Computed values

Formula  Symmetry  Functional  Remark  E_form [eV/atom]  experimental value
Cs₂NaInBr₄  P2/m  DFT-PBEsol  -  -1.5  -
Ti3Ta3C4Si2  P3m1  DFT (r2SCAN)  -  -0.8  -
YScHf₂Ag₂  P-1  PET-MAD-S 1.6 (machine-learned potential)  -  -0.1  -
MgLaPt2Al2  P-3m1  hybrid DFT (HSE06)  -  -1.1  -
Ti₅Zn  P4/mmm  vdW-DF-cx  doubtful: it includes the strain energy of another functional's geometry  -0.1  -
Ba2SnOS3  Immm  MACE-MPA-0 (machine-learned potential)  -  -1.6  -
Ta2V4CN2  C2  DFT (r2SCAN)  -  -0.9  -
CdPb4S2Se3  Imm2  hybrid DFT (HSE06)  -  -0.4  -
HfTi3Ge2C6  P3m1  vdW-DF  doubtful: it includes the strain energy of another functional's geometry  0.0  -
Ca₂SeTe  P4/mmm  DFT (LDA)  -  -1.9  -
In2S3  C2/c  DFT (r2SCAN)  -  -0.7  In2S3 (I41/amd): formation enthalpy -355.8 kJ/mol (298 K)
Ti₂Ir₂BiSb  P-4m2  optB88-vdW  -  -0.5  -
Fe₂RuGa₃  P4/mmm  AM05  doubtful: it includes the strain energy of another functional's geometry  -0.2  -
NaAg₃ZrS₄  P-43m  MACE-MPA-0 (machine-learned potential)  -  -0.8  -
BaSr₃Hg₄In₄  Pm  DFT-PBEsol  -  -0.5  -
Ta2WMoC4  P3m1  DFT (LDA)  doubtful: it includes the strain energy of another functional's geometry  -0.2  -
In₃VO₄  Imm2  DFT-PBEsol  -  -1.5  -
ilmenite CdSnO3  R-3  DFT (r2SCAN)  -  -1.6  -
InGaF6  R-3  DFT-PBEsol  -  -2.6  -
Ca₃InO  Pm-3m  DFT-PBEsol  -  -1.5  -
KCuTe  P63/mmc  PET-OMat-S+D3(BJ) (machine-learned potential)  -  -0.5  -
Ca₂AlN₄  I4/mmm  RPA@r2SCAN  -  0.0  -
Hf₃VN  Pm-3m  SevenNet-0 (machine-learned potential)  -  -0.7  -
Ti3Au  I4/mmm  hybrid DFT (HSE06)  doubtful: it includes the strain energy of another functional's geometry  -0.2  -
Sr₂AgMg  Amm2  DFT (r2SCAN)  -  -0.1  -
SrCaNi₂Ag₂Si₄  C222  vdW-DF-cx  -  -0.4  -
AgPN2  I-42d  RPA@r2SCAN  -  -0.1  -
Mg₂CdZn₃Te₆  P3m1  BLYP  -  -0.7  -
TaNiB4  Cmmm  hybrid DFT (HSE06)  doubtful: it includes the strain energy of another functional's geometry  -0.3  -
Ca₂BiInS₅  Cmc2₁  PET-MAD-S 1.6 (machine-learned potential)  -  -1.4  -
GeTa2C2Sn  I-4m2  PET-OMat-S (machine-learned potential)  -  0.6  -
YAgGa  P-6m2  PET-OMAD-S (machine-learned potential)  -  -0.5  -